Calculated properties

DD-PBE0 on HSE06 geometries gives Fe on Zr's site in monoclinic ZrO2 (P21/c) (charge 0, spin 2, about C1 symmetry, nucleus: Zr with 7 O at 2.04 to 2.27 Å, 3.15 Å from the atom with the most spin) (remark: hardly checked against measurements for such a metal; the ground state is unsure; the isotropic part lacks core polarization) a ⁹¹Zr anisotropic hyperfine coupling constant b (A∥ = a + 2b) of -0.67 MHz. DD-PBE0 on HSE06 geometries gives an oxygen vacancy next to an aluminum dopant on a hafnium site in ordered Hf₀.₅Zr₀.₅O₂ (Pc, #7) (polar orthorhombic phase, Hf and Zr in alternate (001) planes, charge +2, spin 1/2, on the O site with 2 Hf and 2 Zr at a mean 2.19 Å, about C1 symmetry, nucleus: Zr with 7 O at 2.01 to 2.36 Å, 2.36 Å from the atom with the most spin) (remark: the isotropic part lacks core polarization) a ⁹¹Zr anisotropic hyperfine coupling constant b (A∥ = a + 2b) of -0.69 MHz.